{"formula": "YAgIn", "sg": "P63/mmc", "xc": "r2SCAN", "reflectance (450 nm) [%]": 37, "reflectance (550 nm) [%]": 45, "reflectance (633 nm) [%]": 57, "reflectance (650 nm) [%]": 58}